Calculated properties

compound & symmetry & method & remark & result \\
\hline
Sn$_{2}$TiTe$_{6}$ (tin titanium telluride) & C2/m, no. 12 & rev-vdW-DF2 & - & mean distance between the tin site and the 6 closest atoms 3.025 Å \\
Zr$_{2}$CrN (zirconium chromium nitride) & P6$_{3}$/mmc, no. 194 & DFT-HSE06 & not the ground state & calculated bandgap energy 0.00 eV \\